Relaxed structures from a DFT study of an As dangling bond (backed by two Ga) near the interface of Al2O3 on As-terminated GaAs(001)

They can include metastable forms and reference structures, such as a clean host or a free molecule. Learned potentials proposed many of the starting structures, and made any amorphous part.

A reaction's end (Al56As56Ga48H4O78), relaxed in r2SCAN:
242
Lattice="11.3358 0 0 0 11.3358 0 -0.0883 -0.3394 31.3893" pbc="T T T"
As 9.625 3.474 0.05
As 3.631 3.528 0.273
As 1.118 6.534 0.265
As 7.537 7.316 0.311
As 0.869 0.409 0.375
H 0.053 5.48 0.515
As 10.325 10.03 0.558
As 4.853 10.163 0.736
As 6.564 0.597 0.912
Ga 8.577 5.293 1.401
Ga 11.161 2.535 1.632
Ga 2.704 5.283 1.692
Ga 5.38 2.686 1.755
Ga 0.038 8.079 1.81
Ga 5.895 8.191 1.879
Ga 2.752 11.032 1.886
Ga 8.573 10.954 2.078
As 7.068 3.99 3
As 4.232 6.757 3.046
As 9.838 6.696 3.12
As 1.314 3.869 3.156
As 1.436 9.5 3.249
As 4.119 1.181 3.281
As 9.932 1.177 3.294
As 7.139 9.555 3.45
Ga 5.646 5.349 4.496
Ga 8.407 2.595 4.575
Ga 11.268 5.316 4.561
Ga 2.865 8.092 4.617
Ga -0.001 10.99 4.634
Ga 2.709 2.563 4.684
Ga 8.546 8.063 4.717
Ga 5.6 11.059 4.662
As 7.041 1.148 6.021
As 4.22 3.976 5.994
As 9.846 3.951 6.027
As 1.387 6.709 5.998
As 7.02 6.707 6.043
As 4.206 9.587 6.034
As 1.365 1.08 6.078
As 9.93 9.572 6.054
Ga 11.257 2.508 7.446
Ga 5.615 2.555 7.432
Ga 0.012 8.152 7.441
Ga 5.637 8.185 7.442
Ga 8.469 11.024 7.418
Ga 2.803 5.347 7.452
Ga 8.446 5.333 7.477
Ga 2.799 11.003 7.477
As 1.365 3.922 8.847
As 9.887 6.77 8.847
As 7.055 9.613 8.843
As 4.225 1.119 8.851
As 9.856 1.096 8.869
As 7.026 3.932 8.885
As 4.206 6.789 8.861
As 1.385 9.572 8.876
Ga 2.79 2.519 10.273
Ga 8.441 2.514 10.296
Ga 11.283 5.341 10.269
Ga 5.63 5.393 10.278
Ga 2.798 8.182 10.311
Ga 8.475 8.194 10.261
Ga 11.274 10.982 10.264
Ga 5.655 11.053 10.271
As 1.36 1.069 11.64
As 7.067 1.098 11.738
As 4.207 3.983 11.665
As 9.826 3.975 11.692
As 1.366 6.739 11.7
As 7.062 6.801 11.699
As 4.226 9.643 11.671
As 9.853 9.59 11.714
Ga 11.231 2.473 12.998
Ga 5.658 2.612 13.067
Ga 2.788 5.346 13.144
Ga 11.247 8.122 13.101
Ga 5.674 8.274 13.08
Ga 2.795 11.038 13.094
Ga 8.433 5.394 13.188
Ga 8.478 11.007 13.198
As 4.194 1.239 14.416
As 1.337 3.806 14.411
As 1.367 9.534 14.447
As 9.935 1.113 14.53
As 4.276 6.854 14.483
As 7.017 3.968 14.607
As 9.879 6.77 14.645
As 7.017 9.606 14.631
Ga 5.628 -0.072 15.855
Ga 11.21 5.076 15.877
Ga 2.825 8.224 15.908
Ga 0.103 11.008 15.907
Ga 2.773 2.534 15.971
Ga 8.49 2.505 16.001
Ga 5.477 5.346 15.999
Ga 8.521 8.262 16.123
As 1.904 6.104 16.986
As 3.722 10.25 17.136
As 9.601 10.145 17.171
As 1.849 0.641 17.398
As 6.697 1.507 17.394
As 10.121 3.592 17.443
As 3.69 4.378 17.417
As 7.061 6.689 17.501
H 7.58 0.418 18.027
H 1.409 6.324 18.402
Al 8.712 5.187 18.57
Al 10.033 9.81 19.432
Al 4.275 10.233 19.485
O 9.75 6.079 19.686
Al 6.418 7.364 19.729
O 10.909 8.3 19.976
O 5.087 8.705 20.02
O 5.396 0.241 20.113
O 8.212 4.29 20.131
O 2.252 7.465 20.232
O 8.392 10.098 20.161
O 2.603 10.283 20.167
O 2.757 1.953 20.258
Al 1.5 0.54 20.388
O 5.481 3.231 20.42
Al 1.209 9.045 20.39
O 0.077 10.622 20.417
Al 7.263 0.051 20.503
O 8.241 1.537 20.549
O 5.146 6.232 20.461
Al 4.477 1.762 20.552
O 0.277 1.929 20.595
O 0.37 4.594 20.611
Al 3.958 7.526 20.707
Al 7.247 3.028 20.772
O 2.855 4.656 20.804
Al 1.557 5.881 20.772
O 7.766 7.695 20.816
Al 1.555 3.235 20.928
Al 9.9 4.715 20.909
Al 9.617 7.375 20.921
Al 4.604 4.672 21.133
Al 10.002 1.618 21.27
Al 7.896 9.149 21.927
O 9.704 3.22 22.051
O 9.753 6.006 22.17
O 9.636 8.857 22.174
O 1.092 9.028 22.168
O 7.23 10.84 22.229
O 1.792 0.586 22.271
O 4.429 1.652 22.329
O 3.778 7.68 22.445
Al 10.961 10.094 22.387
O 10.151 0.368 22.492
O 1.332 6.335 22.498
O 7.022 2.859 22.567
O 1.498 3.409 22.877
O 4.86 4.492 22.851
O 4.18 10.21 22.949
Al 3.423 0.352 23.01
Al 2.083 7.873 23.019
O 6.688 8.451 23.187
Al 4.948 8.763 23.281
Al 5.457 2.585 23.432
Al 8.577 3.018 23.402
Al 1.364 1.764 23.559
Al 1.319 5.024 23.691
Al 7.532 0.187 23.842
Al 9.545 5.892 23.894
O 11.242 10.316 24.187
O 8.66 1.518 24.25
O 6.023 0.919 24.387
O 8.498 4.466 24.357
Al 10.078 0.379 24.542
O 2.759 1.094 24.49
O 8.766 7.349 24.463
O -0.013 1.776 24.604
Al 4.606 5.023 24.586
O 11.111 5.332 24.643
O 2.767 5.577 24.58
O 8.693 10.375 24.601
O 2.073 8.447 24.675
Al 6.742 7.617 24.842
O 4.952 3.286 24.944
O 6.293 5.888 25.025
O 4.933 8.2 24.953
Al 9.131 8.836 25.36
Al 0.794 9.487 25.401
Al 7.511 4.844 25.832
Al 3.493 8.973 25.817
Al 5.61 0.342 26.013
O 4.259 10.564 25.953
Al 2.863 0.517 26.183
O 7.578 8.477 26.273
O 10.744 8.714 26.292
Al -0.002 1.966 26.384
Al 2.739 6.006 26.374
O 1.923 10.315 26.401
O 10.327 0.491 26.503
O 4.155 5.01 26.482
Al 10.833 5.093 26.479
O 8.996 5.586 26.601
Al 4.734 3.356 26.723
O 4.46 1.489 26.842
O 1.721 1.846 26.819
O 7.001 0.032 26.925
O 10.627 3.441 26.959
O 6.561 3.795 26.958
O 1.145 5.589 26.96
O 3.175 7.652 26.972
Al 7.716 8.374 28.002
Al 11.125 8.661 28.114
Al 10.342 0.296 28.275
O 3.766 3.13 28.424
Al 8.84 5.628 28.382
O 7.429 6.708 28.496
Al 6.951 0.109 28.645
Al 1.735 2.34 28.568
O 9.413 8.582 28.619
O 11.213 1.752 28.732
Al 6.821 3.544 28.734
O 10.557 5.492 28.66
O 1.05 7.597 28.682
O 0.203 10.318 28.665
Al 4.449 1.373 28.751
Al 2.969 7.685 28.765
O 8.492 3.992 28.868
Al 1.054 5.718 28.902
O 5.146 -0.266 28.982
O 6.243 1.903 28.989
O 8.812 -0.007 29.108
O 2.669 0.868 29.073
Al 10.551 3.514 29.076
O 1.072 3.876 29.144
O 2.919 5.875 29.075
O 7.115 9.516 29.226
O 4.85 7.77 29.292
O 5.673 4.835 29.394
O 2.947 9.407 29.378
Al 3.913 4.469 29.633
Al 1.756 10.725 29.564
Al 6.112 6.546 29.747
Al 4.762 9.527 29.74
Al 8.807 9.709 29.963
H 6.853 0.42 30.844

A reaction's end (Al56As56Ga48H4O78), relaxed in r2SCAN:
242
Lattice="11.3358 0 0 0 11.3358 0 -0.0883 -0.3394 31.3893" pbc="T T T"
As 9.614 3.455 0.052
As 3.627 3.525 0.268
As 1.111 6.524 0.276
As 7.526 7.291 0.323
As 0.86 0.396 0.382
H 0.042 5.468 0.501
As 10.314 10.016 0.559
As 4.841 10.144 0.74
As 6.548 0.58 0.926
Ga 8.556 5.263 1.401
Ga 11.144 2.505 1.631
Ga 2.686 5.259 1.697
Ga 5.36 2.667 1.759
Ga 0.017 8.056 1.816
Ga 5.875 8.162 1.877
Ga 2.736 11.006 1.887
Ga 8.556 10.926 2.083
As 7.051 3.958 3.01
As 4.212 6.728 3.052
As 9.815 6.665 3.12
As 1.294 3.838 3.155
As 9.914 1.148 3.299
As 4.098 1.154 3.283
As 1.417 9.473 3.253
As 7.117 9.524 3.45
Ga 5.621 5.313 4.498
Ga 8.384 2.554 4.58
Ga 11.242 5.28 4.556
Ga 2.839 8.056 4.619
Ga 11.308 10.954 4.637
Ga 2.681 2.527 4.683
Ga 8.517 8.024 4.713
Ga 5.572 11.021 4.657
As 7.014 1.099 6.021
As 4.192 3.935 5.994
As 9.823 3.914 6.028
As 1.361 6.667 5.997
As 6.995 6.667 6.045
As 4.182 9.547 6.035
As 1.339 1.042 6.079
As 9.901 9.527 6.051
Ga 5.587 2.507 7.423
Ga 11.229 2.466 7.445
Ga 5.605 8.136 7.442
Ga 11.313 8.103 7.435
Ga 8.429 10.962 7.417
Ga 2.77 5.298 7.451
Ga 8.417 5.287 7.475
Ga 2.768 10.959 7.473
As 4.203 1.067 8.846
As 9.81 1.051 8.85
As 1.339 3.871 8.856
As 6.993 3.882 8.877
As 4.175 6.735 8.859
As 9.859 6.717 8.85
As 1.346 9.525 8.864
As 7.024 9.544 8.86
Ga 11.221 10.937 10.23
Ga 2.78 2.469 10.271
Ga 8.397 2.456 10.286
Ga 5.597 5.333 10.274
Ga 11.244 5.284 10.273
Ga 2.754 8.127 10.291
Ga 8.437 8.109 10.283
Ga 5.617 10.991 10.269
As 1.322 1.008 11.594
As 7.022 1.046 11.735
As 4.198 3.925 11.682
As 9.779 3.905 11.691
As 1.333 6.685 11.693
As 7.039 6.684 11.732
As 4.178 9.572 11.657
As 9.809 9.551 11.698
Ga 11.241 2.437 12.953
Ga 5.633 8.19 13.044
Ga 5.627 2.533 13.108
Ga 2.768 5.299 13.135
Ga 11.192 8.071 13.063
Ga 2.721 10.965 13.052
Ga 8.427 10.957 13.184
Ga 8.368 5.228 13.262
As 4.063 1.185 14.36
As 1.281 3.797 14.392
As 1.326 9.441 14.433
As 9.949 1.062 14.468
As 4.274 6.774 14.485
As 9.807 6.737 14.599
As 6.904 9.588 14.582
As 7.013 3.744 14.773
Ga 5.445 -0.148 15.791
Ga 11.191 5.13 15.845
Ga 0.097 10.996 15.831
Ga 2.684 2.491 15.939
Ga 2.822 8.167 15.898
Ga 5.446 5.241 16.023
Ga 8.325 8.162 16.012
Ga 8.719 2.337 16.166
H 6.247 0.765 16.742
As 1.9 6.079 16.981
As 9.644 9.91 17.124
As 3.627 10.194 17.137
As 1.78 0.602 17.386
As 3.617 4.316 17.408
As 10.229 3.69 17.485
As 7.009 6.637 17.515
As 8.569 0.593 17.973
H 1.389 6.298 18.391
Al 8.737 5.228 18.587
Al 10.081 9.936 19.458
Al 4.293 10.291 19.467
O 9.766 6.138 19.691
Al 6.424 7.404 19.742
O 5.384 0.33 20.006
O 10.93 8.38 19.964
O 5.103 8.755 20.001
O 8.227 4.334 20.14
O 2.265 7.513 20.22
O 2.636 10.339 20.181
Al 7.369 0.101 20.288
O 2.772 1.999 20.26
O 8.493 10.06 20.257
Al 1.522 0.594 20.431
O 5.505 3.277 20.427
Al 1.236 9.101 20.399
O 0.132 10.677 20.421
O 5.145 6.278 20.455
Al 4.493 1.801 20.567
O 0.299 1.983 20.628
O 0.384 4.651 20.62
O 8.215 1.629 20.71
Al 3.969 7.586 20.7
O 2.866 4.7 20.793
Al 1.576 5.932 20.777
O 7.768 7.719 20.826
Al 7.257 3.116 20.872
Al 1.567 3.287 20.935
Al 9.92 4.772 20.925
Al 9.632 7.446 20.919
Al 4.607 4.722 21.145
Al 10.005 1.669 21.276
Al 7.918 9.216 21.908
O 9.73 3.287 22.074
O 7.208 10.891 22.14
O 9.771 6.066 22.172
O 9.659 8.867 22.218
O 1.112 9.074 22.175
O 1.819 0.636 22.29
O 4.456 1.694 22.339
O 3.796 7.738 22.437
Al 10.968 10.117 22.41
O 10.179 0.401 22.488
O 1.362 6.385 22.502
O 7.019 3.002 22.648
O 1.521 3.46 22.886
O 4.841 4.566 22.862
Al 3.445 0.4 23.028
Al 2.107 7.925 23.027
O 4.186 10.253 22.983
O 6.712 8.507 23.195
Al 4.974 8.811 23.283
Al 8.606 3.08 23.429
Al 5.471 2.611 23.469
Al 1.381 1.816 23.57
Al 7.535 0.225 23.75
Al 1.341 5.074 23.694
Al 9.567 5.949 23.894
O 8.663 1.552 24.217
O 11.248 10.354 24.202
O 6.044 0.96 24.378
O 8.546 4.519 24.396
Al 10.076 0.421 24.528
O 2.778 1.147 24.503
O 8.771 7.386 24.483
O -0.007 1.818 24.603
Al 4.614 5.074 24.598
O 11.133 5.386 24.642
O 2.774 5.627 24.6
O 8.686 10.42 24.567
O 2.085 8.493 24.683
Al 6.762 7.657 24.84
O 4.937 3.33 24.955
O 6.312 5.926 25.038
O 4.945 8.228 24.952
Al 9.135 8.892 25.349
Al 0.807 9.53 25.413
Al 3.512 9.007 25.817
Al 7.536 4.897 25.853
Al 5.636 0.375 26.007
O 4.278 10.6 25.955
Al 2.881 0.556 26.19
O 7.587 8.528 26.276
O 10.75 8.758 26.295
Al 0.006 2.002 26.383
Al 2.741 6.042 26.39
O 1.937 10.36 26.411
O 10.326 0.533 26.5
O 4.162 5.053 26.501
Al 10.843 5.125 26.464
O 9.024 5.635 26.634
Al 4.74 3.396 26.732
O 4.48 1.522 26.846
O 1.728 1.881 26.823
O 7.013 0.067 26.938
O 10.639 3.479 26.96
O 6.573 3.831 26.961
O 1.141 5.628 26.978
O 3.177 7.691 26.978
Al 7.723 8.402 28.001
Al 11.13 8.691 28.113
Al 10.345 0.332 28.27
O 3.767 3.157 28.426
Al 8.856 5.662 28.412
O 7.435 6.737 28.502
Al 1.742 2.369 28.57
O 9.42 8.605 28.623
Al 6.956 0.142 28.654
O 11.219 1.784 28.736
Al 6.827 3.573 28.737
O 10.562 5.51 28.729
O 1.051 7.629 28.696
O 0.203 10.35 28.663
Al 4.457 1.401 28.753
Al 2.97 7.715 28.769
O 8.495 4.022 28.882
Al 1.055 5.746 28.92
O 5.153 -0.238 28.997
O 6.248 1.933 29
O 8.821 0.026 29.114
O 2.673 0.894 29.074
Al 10.562 3.547 29.093
O 2.921 5.906 29.087
O 1.086 3.902 29.159
O 7.126 9.542 29.233
O 4.855 7.797 29.291
O 5.67 4.859 29.394
O 2.951 9.436 29.38
Al 3.912 4.493 29.637
Al 1.758 10.751 29.557
Al 6.111 6.568 29.743
Al 4.764 9.552 29.741
Al 8.819 9.743 29.953
H 6.841 0.408 30.86

A reaction's end (Al56As56Ga48H4O78), relaxed in r2SCAN:
242
Lattice="11.3358 0 0 0 11.3358 0 -0.0883 -0.3394 31.3893" pbc="T T T"
As 9.626 3.48 0.052
As 3.631 3.537 0.273
As 1.117 6.543 0.271
As 7.539 7.319 0.316
As 0.871 0.413 0.378
H 0.049 5.488 0.512
As 10.323 10.036 0.561
As 4.851 10.166 0.739
As 6.56 0.6 0.922
Ga 8.574 5.293 1.401
Ga 11.159 2.531 1.629
Ga 2.698 5.285 1.693
Ga 5.373 2.689 1.758
Ga 0.032 8.081 1.814
Ga 5.89 8.191 1.876
Ga 2.749 11.033 1.888
Ga 8.569 10.954 2.082
As 7.064 3.99 3.004
As 4.227 6.756 3.048
As 9.832 6.694 3.125
As 1.309 3.866 3.156
As 4.116 1.179 3.287
As 9.927 1.178 3.296
As 1.43 9.501 3.254
As 7.135 9.551 3.451
Ga 5.637 5.345 4.496
Ga 8.4 2.591 4.574
Ga 11.262 5.31 4.561
Ga 2.857 8.087 4.617
Ga -0.011 10.988 4.635
Ga 2.701 2.559 4.684
Ga 8.537 8.058 4.718
Ga 5.596 11.05 4.662
As 7.039 1.139 6.021
As 9.841 3.944 6.029
As 4.211 3.971 5.997
As 1.381 6.701 5.999
As 7.011 6.702 6.045
As 4.199 9.579 6.035
As 1.357 1.076 6.079
As 9.919 9.567 6.056
Ga 5.603 2.537 7.422
Ga 11.25 2.501 7.449
Ga 0.002 8.144 7.434
Ga 5.624 8.173 7.444
Ga 8.464 11.018 7.425
Ga 2.793 5.339 7.456
Ga 8.436 5.322 7.472
Ga 2.789 10.994 7.472
As 9.877 6.763 8.839
As 7.029 9.616 8.844
As 4.207 1.111 8.851
As 9.866 1.079 8.882
As 1.358 3.91 8.856
As 7.019 3.904 8.871
As 4.197 6.774 8.872
As 1.378 9.56 8.87
Ga 8.458 8.194 10.235
Ga 2.78 2.504 10.285
Ga 8.432 2.492 10.288
Ga 5.617 5.344 10.262
Ga 11.269 5.334 10.262
Ga 2.783 8.176 10.312
Ga 5.619 11.043 10.28
Ga 11.296 10.971 10.28
As 7.054 6.769 11.641
As 1.39 1.042 11.689
As 7.042 1.086 11.732
As 4.201 3.949 11.685
As 9.82 3.953 11.677
As 1.357 6.728 11.698
As 4.18 9.643 11.7
As 9.846 9.579 11.695
Ga 11.23 2.458 12.987
Ga 5.63 8.195 13.002
Ga 5.665 2.593 13.102
Ga 2.775 5.328 13.138
Ga 8.423 5.387 13.139
Ga 11.236 8.121 13.081
Ga 2.82 11.045 13.223
Ga 8.453 10.983 13.162
As 1.35 3.769 14.403
As 9.824 1.179 14.496
As 4.222 6.863 14.477
As 7.001 9.495 14.512
As 1.249 9.557 14.512
As 4.326 1.205 14.581
As 6.996 4.028 14.574
As 9.905 6.716 14.602
Ga 11.227 5.045 15.867
Ga 2.746 8.211 15.913
Ga 11.277 11.141 15.897
Ga 2.765 2.509 15.992
Ga 8.461 2.631 15.995
Ga 5.43 5.346 15.981
Ga 8.397 8.071 16.013
Ga 5.662 10.972 15.962
H 7.426 1.807 16.805
As 1.89 6.082 16.994
As 9.416 9.973 17.2
As 3.597 10.201 17.167
As 1.758 0.627 17.402
As 10.145 3.601 17.438
As 3.66 4.373 17.422
As 7.023 6.604 17.505
As 7.139 10.683 17.896
H 1.393 6.314 18.408
Al 8.725 5.184 18.578
Al 10.135 9.819 19.479
Al 4.297 10.283 19.496
O 9.743 6.105 19.688
Al 6.429 7.495 19.688
O 10.977 8.305 19.983
O 5.287 0.344 20.085
O 8.221 4.295 20.128
O 5.073 8.748 20.052
O 2.283 7.493 20.244
O 2.637 10.332 20.195
Al 7.341 0.035 20.28
O 2.732 2.011 20.26
Al 1.518 0.576 20.419
O 5.495 3.257 20.409
O 5.188 6.275 20.448
Al 1.278 9.082 20.42
O 8.692 10.198 20.374
O 0.154 10.638 20.383
O 8.256 1.573 20.532
Al 4.443 1.815 20.589
O 0.267 1.951 20.61
O 0.377 4.636 20.618
Al 3.986 7.543 20.728
Al 7.259 3.039 20.799
O 2.874 4.697 20.816
Al 1.576 5.917 20.788
O 7.799 7.81 20.762
Al 1.543 3.269 20.942
Al 9.901 4.732 20.915
Al 9.632 7.401 20.93
Al 4.635 4.719 21.127
Al 9.989 1.619 21.275
Al 7.971 9.231 21.928
O 9.708 3.236 22.056
O 7.185 10.878 22.132
O 9.738 6.017 22.17
O 1.132 9.066 22.193
O 1.803 0.621 22.286
O 9.694 8.803 22.252
O 4.401 1.711 22.359
Al 10.975 10.083 22.43
O 10.186 0.369 22.499
O 1.341 6.373 22.511
O 3.806 7.701 22.465
O 7.025 2.894 22.581
O 1.496 3.442 22.887
O 4.88 4.536 22.85
Al 3.43 0.382 23.031
Al 2.114 7.901 23.043
O 4.17 10.232 22.997
O 6.731 8.494 23.186
Al 4.989 8.801 23.275
Al 5.464 2.614 23.443
Al 8.584 3.044 23.407
Al 1.365 1.794 23.571
Al 7.515 0.209 23.749
Al 1.328 5.056 23.698
Al 9.551 5.915 23.897
O 8.653 1.526 24.215
O 11.24 10.327 24.22
O 6.026 0.939 24.37
O 8.512 4.485 24.371
Al 10.067 0.399 24.529
O 2.755 1.122 24.507
O 8.766 7.359 24.485
O 8.676 10.393 24.548
O -0.02 1.799 24.607
Al 4.623 5.059 24.586
O 11.118 5.359 24.647
O 2.778 5.608 24.585
O 2.088 8.473 24.699
Al 6.772 7.644 24.835
O 4.963 3.32 24.949
O 4.963 8.227 24.95
O 6.307 5.916 25.031
Al 9.14 8.871 25.343
Al 0.808 9.509 25.429
Al 7.521 4.872 25.84
Al 3.526 8.989 25.814
Al 5.627 0.365 26.003
O 4.269 10.588 25.967
Al 2.869 0.54 26.195
O 7.595 8.517 26.274
O 10.746 8.735 26.303
Al -0.004 1.984 26.385
Al 2.748 6.031 26.378
O 1.925 10.349 26.427
O 10.314 0.515 26.506
O 4.164 5.037 26.488
Al 10.839 5.114 26.48
O 9.007 5.607 26.613
Al 4.742 3.383 26.726
O 4.473 1.515 26.841
O 1.719 1.871 26.825
O 7.008 0.06 26.932
O 10.634 3.463 26.967
O 6.57 3.82 26.965
O 1.152 5.611 26.964
O 3.192 7.675 26.976
Al 7.725 8.398 27.999
Al 11.126 8.679 28.12
Al 10.34 0.316 28.278
O 3.774 3.152 28.426
Al 8.848 5.652 28.39
O 7.434 6.731 28.496
Al 6.955 0.135 28.648
Al 1.733 2.359 28.571
O 9.417 8.598 28.632
Al 4.456 1.396 28.748
O 11.213 1.77 28.74
Al 6.828 3.565 28.739
O 10.564 5.513 28.675
O 1.056 7.618 28.686
O 0.201 10.338 28.672
Al 2.976 7.705 28.768
O 8.499 4.015 28.878
Al 1.06 5.737 28.904
O 5.152 -0.242 28.993
O 6.25 1.926 28.998
O 8.813 0.013 29.118
O 2.673 0.889 29.073
Al 10.554 3.535 29.075
O 2.924 5.896 29.083
O 1.077 3.895 29.151
O 7.116 9.533 29.23
O 4.855 7.789 29.297
O 5.678 4.855 29.4
O 2.954 9.427 29.381
Al 3.919 4.488 29.634
Al 1.761 10.743 29.556
Al 6.118 6.567 29.744
Al 4.77 9.547 29.74
Al 8.808 9.728 29.965
H 6.85 0.426 30.856

A reaction's end (Al56As56Ga48H4O78), relaxed in HSE06:
242
Lattice="11.3358 0 0 0 11.3358 0 -0.0883 -0.3394 31.3893" pbc="T T T"
As 9.614 3.461 0.024
As 3.617 3.519 0.257
As 1.094 6.504 0.253
As 7.541 7.319 0.311
As 0.852 0.395 0.377
H 0.028 5.451 0.506
As 10.323 10.03 0.551
As 4.846 10.153 0.742
As 6.543 0.578 0.921
Ga 8.563 5.275 1.377
Ga 11.146 2.522 1.613
Ga 5.362 2.676 1.746
Ga 2.689 5.267 1.68
Ga 0.019 8.057 1.79
Ga 5.88 8.164 1.868
Ga 2.734 11.011 1.88
Ga 8.557 10.932 2.074
As 7.057 3.968 2.991
As 4.213 6.733 3.039
As 1.298 3.845 3.141
As 9.816 6.671 3.103
As 1.414 9.475 3.237
As 4.101 1.161 3.27
As 9.919 1.158 3.283
As 7.118 9.53 3.441
Ga 5.624 5.317 4.485
Ga 11.243 5.287 4.544
Ga 8.385 2.562 4.566
Ga 2.841 8.062 4.609
Ga 5.573 11.029 4.646
Ga 11.309 10.96 4.622
Ga 2.682 2.532 4.674
Ga 8.52 8.028 4.703
As 7.017 1.107 6.011
As 4.195 3.941 5.985
As 9.825 3.92 6.018
As 1.362 6.673 5.988
As 6.996 6.672 6.036
As 9.902 9.535 6.042
As 4.183 9.554 6.027
As 1.34 1.046 6.071
Ga 5.589 2.512 7.417
Ga 11.23 2.473 7.438
Ga 2.772 5.304 7.445
Ga -0.02 8.11 7.428
Ga 5.607 8.142 7.436
Ga 8.431 10.969 7.41
Ga 8.419 5.292 7.47
Ga 2.77 10.965 7.468
As 4.205 1.073 8.843
As 9.812 1.057 8.848
As 9.862 6.723 8.846
As 1.341 3.877 8.853
As 6.995 3.887 8.875
As 4.176 6.742 8.856
As 1.348 9.531 8.862
As 7.026 9.55 8.856
Ga 11.223 10.944 10.231
Ga 2.783 2.475 10.271
Ga 8.399 2.462 10.287
Ga 5.598 5.338 10.273
Ga 11.248 5.29 10.273
Ga 2.755 8.133 10.292
Ga 8.44 8.115 10.28
Ga 5.619 10.998 10.268
As 1.325 1.015 11.598
As 7.026 1.05 11.739
As 4.2 3.931 11.686
As 9.781 3.913 11.695
As 1.336 6.69 11.698
As 7.045 6.688 11.73
As 4.18 9.58 11.659
As 9.811 9.558 11.7
Ga 11.242 2.442 12.96
Ga 5.639 8.194 13.04
Ga 5.63 2.539 13.113
Ga 2.772 5.304 13.143
Ga 11.193 8.078 13.068
Ga 2.723 10.972 13.06
Ga 8.431 10.961 13.191
Ga 8.372 5.236 13.268
As 4.066 1.194 14.371
As 1.281 3.805 14.403
As 1.327 9.451 14.439
As 9.95 1.066 14.481
As 4.282 6.782 14.486
As 9.805 6.748 14.609
As 6.906 9.589 14.586
As 7.018 3.75 14.78
Ga 5.454 -0.141 15.8
Ga 0.097 10.999 15.847
Ga 11.188 5.14 15.855
Ga 2.826 8.172 15.893
Ga 2.684 2.498 15.951
Ga 5.452 5.25 16.027
Ga 8.323 8.168 16.027
Ga 8.716 2.346 16.176
H 6.27 0.767 16.755
As 1.911 6.087 16.968
As 9.632 9.927 17.137
As 3.62 10.205 17.138
As 1.792 0.598 17.396
As 3.615 4.335 17.406
As 10.236 3.691 17.499
As 7.014 6.633 17.527
As 8.579 0.609 17.994
H 1.425 6.344 18.377
Al 8.74 5.223 18.6
Al 10.075 9.93 19.471
Al 4.28 10.281 19.472
O 9.762 6.133 19.71
Al 6.413 7.395 19.754
O 5.373 0.318 20.011
O 10.92 8.377 19.972
O 5.084 8.739 19.996
O 8.226 4.328 20.147
O 2.252 7.494 20.241
O 2.621 10.323 20.183
Al 7.371 0.096 20.291
O 2.769 1.99 20.271
O 8.482 10.049 20.257
Al 1.52 0.585 20.444
O 5.502 3.266 20.434
Al 1.224 9.09 20.413
O 0.126 10.668 20.438
O 5.135 6.268 20.471
Al 4.49 1.79 20.575
O 0.299 1.974 20.639
O 0.384 4.644 20.636
O 8.212 1.624 20.72
Al 3.958 7.575 20.709
O 2.862 4.686 20.813
Al 1.575 5.917 20.811
O 7.757 7.715 20.835
Al 7.258 3.11 20.876
Al 9.916 4.77 20.938
Al 9.621 7.442 20.933
Al 1.562 3.276 20.952
Al 4.604 4.707 21.154
Al 10.002 1.661 21.278
Al 7.911 9.213 21.91
O 9.725 3.279 22.074
O 7.209 10.886 22.141
O 9.769 6.06 22.187
O 9.649 8.864 22.219
O 1.101 9.062 22.186
O 1.823 0.633 22.298
O 4.455 1.688 22.345
O 3.793 7.738 22.445
Al 10.959 10.111 22.41
O 10.178 0.397 22.493
O 1.361 6.376 22.526
O 7.018 2.998 22.646
O 1.512 3.455 22.902
O 4.84 4.537 22.87
Al 3.447 0.399 23.037
Al 2.106 7.92 23.033
O 4.174 10.248 22.985
O 6.705 8.509 23.2
Al 4.969 8.813 23.291
Al 8.602 3.073 23.425
Al 5.466 2.623 23.462
Al 1.377 1.807 23.575
Al 7.536 0.225 23.747
Al 1.333 5.066 23.716
Al 9.564 5.939 23.911
O 8.664 1.548 24.214
O 11.239 10.345 24.202
O 6.046 0.954 24.375
O 8.535 4.511 24.391
Al 10.074 0.416 24.525
O 2.775 1.147 24.505
O 8.77 7.383 24.486
O -0.006 1.808 24.611
Al 4.613 5.062 24.605
O 2.778 5.614 24.604
O 8.685 10.421 24.567
O 11.127 5.375 24.664
O 2.083 8.489 24.686
Al 6.761 7.658 24.84
O 4.953 3.325 24.961
O 6.305 5.928 25.032
O 4.946 8.237 24.958
Al 9.136 8.892 25.343
Al 0.805 9.527 25.41
Al 7.523 4.892 25.843
Al 3.506 9.012 25.816
Al 5.632 0.377 26.001
O 4.273 10.605 25.953
Al 2.881 0.551 26.188
O 7.593 8.527 26.273
O 10.751 8.757 26.293
Al 0.007 1.99 26.388
Al 2.749 6.04 26.389
O 1.942 10.351 26.402
O 10.326 0.529 26.504
O 4.165 5.047 26.496
Al 10.841 5.123 26.498
O 9.009 5.618 26.621
Al 4.746 3.393 26.734
O 4.477 1.52 26.843
O 1.728 1.87 26.825
O 7.002 0.067 26.935
O 10.643 3.467 26.976
O 6.57 3.836 26.963
O 1.155 5.619 26.973
O 3.181 7.69 26.974
Al 7.732 8.405 27.997
Al 11.133 8.689 28.108
Al 10.348 0.325 28.27
O 3.779 3.156 28.422
Al 8.846 5.653 28.394
O 7.439 6.742 28.498
Al 6.955 0.139 28.646
Al 1.742 2.36 28.569
O 9.426 8.608 28.619
Al 4.462 1.401 28.746
O 11.229 1.772 28.733
Al 6.82 3.576 28.736
O 10.565 5.51 28.662
O 1.053 7.626 28.688
O 0.206 10.346 28.662
Al 2.97 7.715 28.763
O 8.485 4.028 28.884
Al 1.062 5.743 28.906
O 5.155 -0.237 29.001
O 6.248 1.933 28.994
O 8.821 0.026 29.107
O 2.678 0.894 29.074
Al 10.572 3.538 29.062
O 1.088 3.898 29.145
O 2.924 5.908 29.084
O 7.135 9.545 29.223
O 4.852 7.803 29.293
O 5.671 4.867 29.4
O 2.947 9.434 29.381
Al 3.914 4.494 29.631
Al 1.758 10.753 29.555
Al 6.115 6.579 29.739
Al 4.756 9.554 29.743
Al 8.821 9.745 29.945
H 6.83 0.407 30.855
